First-principles data

At the transition-state theory on r2SCAN+rVV10 level, dichlorobis(cyclopentadienyl)hafnium adsorbed on a full inhibitor layer of acetic acid (bound by AcOH → C2H3O2* + ½ H2; 7.6 per nm²) on bare Ru(0001) surface (1.57 nm² periodic slab, gas held at 10 Pa) (remark: not checked against measurements; with estimated vibrations) shows a log10 of the equilibrium fractional coverage by the intact molecule, ignoring reactions (250 °C) of -10.1.

At the CCSD(T)//ωB97X-D3(BJ) level, the gas-phase dissociative electron attachment e⁻ + GaMe(OH) → GaMe + OH⁻ (remark: not checked against measurements) shows a thermochemical threshold energy at 0 K of 1.12 eV.

According to ωB97M-V/SMD//B3LYP-D4, the second transition state in the aqueous cleavage of the Si-Si bond of Si(SiH3)F2-SiH3 (a cluster model of silicon) by water (helped by ethylenediamine) (3 further explicit waters, etchant at 1 mol/L, associative path; at this point: H transfer) has a Si-Si Wiberg bond order (bond to the leaving group) of 0.92, an intrinsic atomic orbital charge on the central Si of 1.14 e and an intrinsic atomic orbital charge on the leaving Si of 0.31 e.

According to r2SCAN-D4//ωB97X-D3(BJ), the gas-phase dissociative electron attachment e⁻ + SnH2(vinyl) → SnH(vinyl) + H⁻ (remark: not checked against measurements) has a thermochemical threshold energy at 0 K of 1.36 eV.

According to DFT (PBEsol), polar o-ZrO2 co-doped on the cation sublattice with Al (6.25%) and Ta (6.25%) (fully relaxed (zero stress), one Zr28Al2Ta2O64 SQS realization, single ferroelectric domain, Voigt axes 1 ∥ long lattice vector and 3 ∥ P counted from fluorite) (remark: not checked against measurements) has a piezoelectric constant e33 of -1.74 C/m², a piezoelectric constant e31 of -2.30 C/m², a piezoelectric constant e32 of -2.00 C/m², a piezoelectric constant e15 of -0.38 C/m² and a piezoelectric constant e24 of 0.89 C/m².

According to r2SCAN + dilute-defect thermodynamics, LaSi2 (I41/amd) (0.2 at.% Si-rich) (remark: this method missed its lab check on diffusion in compounds) has an effective activation energy at 300 °C of diffusion by the Si vacancy, formation plus migration (in the basal plane) of 1.73 eV and an effective activation energy at 300 °C of diffusion by the La antisite-vacancy pair, formation plus migration (in the basal plane) of 8.72 eV.

At the DFT (PBEsol) level, the band of the bend of SiH bonded to three Si (2 modes per cell) at the reacting site after the step GeH4(g) → GeH3* + H* (at the two atoms of one dimer (bare Si and bare Si)) on clean Si(001)-(2×1) surface (computational cell 2.4 nm² in area) (remark: the product may have lower forms) shows a harmonic wavenumber (intensity-weighted mean) of 581 cm-1.

At the RPBE level, O diffusion along the Σ13 (510)[001] symmetric tilt grain boundary in bcc Mo (remark: the same calculation in r2SCAN missed its lab check) shows an activation energy including any defect formation (along [001]) of 0.58 eV and an activation energy including any defect formation (along [1-50]) of 2.23 eV.

According to LAK on r2SCAN geometries, a Zn atom (bonded to 4 O; 3.64 Å from the defect) at an O vacancy holding two H (charge +2; as one H on metal and a hydroxyl; the missing O was bonded to 2 Ga and 1 Zn; nearest metals Ga at 1.7 Å, Ga at 2.1 Å, Zn at 2.2 Å, Zn at 3.3 Å and Zn at 3.5 Å) in amorphous gallium-zinc oxide (1:1 Ga:Zn) (remark: such values missed their lab check; a learned potential made the glass) has a quadrupole coupling C_Q of ⁶⁷Zn of 22.9 MHz.

At the r2SCAN+rVV10//rev-vdW-DF2 level, the dissociation of adsorbed CH3N(C)CH3 into adsorbed CH3N(C)CH2 and H on W(110) (remark: the same calculation in rev-vdW-DF2 missed its lab check) shows an activation barrier from the adsorbed reactant of 0.69 eV.

According to r2SCAN meta-GGA, an O atom (bonded to 2 Ga and 1 Zn; 3.10 Å from the defect) at an O vacancy holding one H (charge +1; as H on metal; the missing O was bonded to 2 Ga and 1 Zn; nearest metals Ga at 2.0 Å, Ga at 2.0 Å, Zn at 2.9 Å, Ga at 3.2 Å and Ga at 3.3 Å) in amorphous oxide with a metal composition of In:Ga:Zn = 1:3:2 (remark: not checked against measurements; a learned potential made the glass; without the cell's charged background, about 0.2 eV higher per unit of positive charge; with the core hole its sign may differ) has an initial-state O 1s binding-energy shift (relative to its element's mean in the defect-free film) of 0.47 eV and an initial-state O 1s binding-energy shift (relative to the same atom without the defect) of 0.20 eV.

According to ωB97M-V//r2SCAN+rVV10, the reaction O-H* + HfCpCl3 → O-HfCl3* + CpH (HfCpCl3 = trichloro(cyclopentadienyl)hafnium) on amorphous SiO2 film surface with an areal OH density of 4.1/nm² (1.45 nm² of surface per supercell) (remark: r2SCAN+rVV10 missed its lab check on barriers; one patch of a glass that a learned potential made; the adsorbed and transition states count from slightly different forms of the surface; the reference surface relaxed to a lower form; the slab has a lower form) has an activation barrier (from the adsorbed state) of 1.41 eV.

According to r2SCAN + T-matrix and Boltzmann transport, silicon replacing boron (Si_B) in cubic BP (1×10²⁰ cm⁻³ of defects in the +1 charge state, neglecting phonon-carrier scattering) (remark: this method missed its lab check on dopants that give free carriers) has a reduction of the lattice thermal conductivity at 300 K of 38 % and an added thermal resistivity at 300 K of 1.3 m K/kW.

According to r2SCAN+rVV10 on rescaled rev-vdW-DF2 geometries, one Cl atom filling a single Ta vacancy 0.8 Å beneath the Si-terminated (10-12) facet of TaSi2 (Cl moves off-site on relaxation) (remark: the same calculation in rev-vdW-DF2 missed its lab check on pure metals; metastable, as the impurity lies over 1 eV lower away from the site) has a substitution energy (Cl taken from gaseous HCl minus ½ H2, Ta returned to solid Ta) of 2.02 eV and a segregation energy (from the like site 4.2 Å deep, negative if this site is favored) of -3.99 eV.

At the HSE06 on r2SCAN geometries level, a Zn atom (neighbours O at 1.91, 1.91 and 1.98 Å; H at 1.74 Å; nearest metal Zn at 3.03 Å; 1.74 Å from the defect) at an O vacancy holding one H (charge +1; as H on metal; the missing O was bonded to 3 In and 1 Zn; nearest metals Zn at 1.9 Å, In at 2.1 Å, In at 2.5 Å, In at 2.6 Å and Zn at 3.5 Å) in amorphous oxide with a metal composition of In:Ga:Zn = 2:1:1 (remark: such values missed their lab check; a learned potential made the glass) shows a quadrupole coupling C_Q of ⁶⁷Zn of -18.4 MHz and a field-gradient asymmetry η of 0.86.

At the LAK + Landauer transport level, the Σ7 (321)[-111] symmetric tilt grain boundary in rock-salt TiN (remark: the same calculation in r2SCAN missed its lab check on pure metals' clean boundaries) shows a specific resistance of 1.06 fΩ m², a mean electron reflection probability of 57.5 % and a Landauer conductance per area of 0.5442 ×10¹⁵ S/m².

According to r2SCAN+rVV10, aluminum and tungsten co-doped tetragonal-phase Hf0.5Zr0.5O2 (P42/nmc), at 6.25% and 3.12% of cation sites, respectively (zero stress, one Zr15Hf14Al2WO64 special quasirandom structure (SQS)) (remark: the tetragonal cell is distorted, and is tetragonal only on average; the cell is held, and may deform if free) has an effective polar phonon frequency of 207 cm-1.

At the ωB97M-V//ωB97X-D3(BJ) level, the gas-phase dissociation EtCOOH⁺ → C2H5⁺ + HOCO (parent molecule: propionic acid) (remark: not checked against measurements) shows a dissociation energy at 0 K of 1.78 eV.

According to optB88-vdW//rev-vdW-DF2, the reaction CH3OH* → CH3* + OH* on Si-terminated NiSi2(111) (remark: not checked against measurements) has a reaction energy (each species adsorbed separately) of -2.14 eV.

At the r2SCAN meta-GGA level, an In atom (bonded to 5 O at 2.10 to 2.27 Å) in a-InGaZnO4 (cooling rate 3 K/ps) (defect-free, melt-quenched sample 5) (remark: such values missed their lab check, which had only other elements; a learned potential made the glass; the sign means little, as η is near 1) shows a quadrupole coupling C_Q of ¹¹⁵In of 129 MHz and a field-gradient asymmetry η of 0.98.

According to scalar-relativistic PBE0, an isolated system of one neutral tungsten atom and one neutral gold atom (lowest-energy state found, with respect to the isolated atoms) (remark: not checked against measurements) has an interaction energy (1 Å apart) of 311.3 eV.

At the r2SCAN with HSE06 band edges level, interstitial Ni in MgO (Fm-3m) (remark: a lower state may be missing; such peaks were too low in GaN) shows an emission peak if radiative (hole capture at charge 0) of 2.49 eV.

According to r2SCAN+rVV10, Al,Ge-codoped polar orthorhombic (Pca2_1) ZrO2 with Al on 6.25% and Ge on 3.12% of the cation sites and compensating vacancies on 1.56% of the O sites (fully relaxed (zero stress), one Zr29Al2GeO63 SQS realization, single ferroelectric domain, Voigt axes 1 ∥ long lattice vector and 3 ∥ P counted from fluorite) (remark: not checked against measurements; the polar phase is strongly distorted) has a piezoelectric constant d33 of -1.8 pm/V, a piezoelectric constant d31 of -2.0 pm/V, a piezoelectric constant d32 of -4.9 pm/V, a piezoelectric constant d15 of -3.9 pm/V, a piezoelectric constant d24 of 15.4 pm/V and a piezoelectric constant d33,f of a clamped film (along c) of -4.05 pm/V.

At the r2SCAN+rVV10 level, polar orthorhombic Hf0.5Zr0.5O2 (space group 29) with cation-site Be at 3.12% and compensating O vacancies on 1.56% of the O sublattice (zero pressure, single Zr16Hf15BeO63 SQS realization, uniform (no nucleation or domain walls) switching through the tetragonal phase) shows a mean travel of the anions relative to the cations of 0.501 Å and an effective charge of an anion over its travel of -1.99 e.

At the r2SCAN ΔSCF on r2SCAN+rVV10 geometries level, a C atom (bonded to 3 H and C) of intact adsorbed (1,3-cyclohexadiene)(methylcyclopentadienyl)iridium on pristine Ir(111) (coverage 0.98 × 10¹⁴ cm⁻²) (remark: its lab check passed, but had no case like this; partly dissociated, with a bond stretched by over 18%) shows a core-level C 1s binding energy (from the Fermi level, calibrated to one measured line) of 284.64 eV.

At the r2SCAN+rVV10 level, SiCl4 adsorbate on a hydroxylated TiO2(001) anatase surface with a terminal OH coverage of 4.7 per nm² (molecular adsorbate, areal density 0.78 nm⁻²) (remark: not checked against measurements; the real surface's reconstruction is left out) shows an adsorption energy (negative if bound) of -0.75 eV.

At the DFT (PBEsol) level, B3-type ZnO with cation-site occupancies of 4.17% Li and 4.17% Ga (zero stress, one Zn44Li2Ga2O48 special quasirandom structure (SQS)) (remark: not checked against measurements) shows a lattice constant a of 4.540 Å.

According to scalar-relativistic r2SCAN, an isolated pair of neutral Mg and La atoms (lowest electronic state found, classical scattering by the repulsive part of the potential, by centre-of-mass energy) (remark: not checked against measurements) has a momentum-transfer cross section (at 100 eV) of 4.30 Å², a momentum-transfer cross section (at 300 eV) of 2.35 Å², a momentum-transfer cross section (at 1000 eV) of 1.17 Å² and a momentum-transfer cross section (at 3000 eV) of 0.555 Å².

At the rev-vdW-DF2 level, a two-quintuple-layer α-In2Se3 slab (tetrahedral sides away from the van der Waals gap) during interlayer slip from AbBcA-BaCcB to AbBcA-CbAaC (ε_biaxial = -4%, registry given bottom first, anions in caps) (remark: the same calculation in r2SCAN+rVV10 missed its lab check; a layer's own planes slip at some shifts, so it may keep its form only by symmetry; sensitive to the choice of valence shells) shows a width of a shear domain wall (Frenkel-Kontorova model) of 3.61 nm.

At the ωB97X-D3(BJ) level, gaseous MgCpBr⁺ (doublet, cation of: bromo(cyclopentadienyl)magnesium) shows a zero-point energy of 2.234 eV.

According to PBEsol on r2SCAN geometries, dissolved Ta in HfN (Fm-3m) (rich limits set by the pure elements or spontaneous vacancies, ignoring other compounds) (remark: not checked against measurements) has an equilibrium activation energy of diffusion as an interstitial, from its most stable site (Hf-rich) of 12.07 eV and an equilibrium activation energy of diffusion as an interstitial, from its most stable site (N-rich) of 13.96 eV.

According to HSE06 hybrid DFT, an N atom (bonded to 3 Si at 1.68 to 1.71 Å; 3.6 Å into the amorphous Si3N4 from the interface at the N face (000-1) of GaN) in a stack of Si3N4/GaN structure with polar interfaces (remark: one small model of the interface) has an intrinsic-atomic-orbital (IAO) charge of N (ground state) of -1.14 e.